DFT results

[optB88-vdW] ZnRh3Sr2 (R-3m), neutral Rh vacancy (V_Rh), 24-atom host supercell, chemical potentials taken from the elemental phases (remark: doubtful: it includes the strain energy of another functional's geometry): formation energy = 1.1 eV
[r2SCAN] Ga2TaSr3O9 (P-3m1), neutral Sr vacancy (V_Sr) (site 1 of 2), 30-atom host supercell, chemical potentials taken from the elemental phases: formation energy = 10.1 eV
[HSE06] SnTi8 (I4/mmm), neutral Ti vacancy (V_Ti) (next to 2 Sn and 10 Ti), 27-site supercell, μ_Ti at the Ti-rich limit (remark: doubtful: it includes the strain energy of another functional's geometry): formation energy = 1.8 eV
[HSE06] Ir2TiCaGe (I-4m2), neutral Ti-on-Ca antisite defect (Ti_Ca), 25-atom host supercell, chemical potentials taken from the elemental phases (remark: doubtful: it includes the strain energy of another functional's geometry): formation energy = 0.9 eV
[r²SCAN+D3(BJ)-ATM] Nb3TaTi4C8 (C2/m), neutral Nb vacancy (V_Nb) (site 1 of 2), 48-atom host supercell, chemical potentials taken from the elemental phases: formation energy = 6.0 eV
[PET-OMAD-S+D3(BJ) (machine-learned potential)] AlIn3P2As2 (C2), neutral Al vacancy (V_Al), 32-atom host supercell, chemical potentials taken from the elemental phases: formation energy = 3.9 eV
[BEEF-vdW] Al2Ni3Co2 (C2/m), neutral O interstitial (O_i), 28-atom host supercell, chemical potentials taken from the elemental phases (remark: doubtful: it includes the strain energy of another functional's geometry): formation energy = 0.4 eV
[HSE06+D3(BJ)] AsOF (Pna2_1), neutral O vacancy (V_O), 24-atom host supercell, chemical potentials taken from the elemental phases (remark: doubtful: it includes the strain energy of another functional's geometry): formation energy = 3.2 eV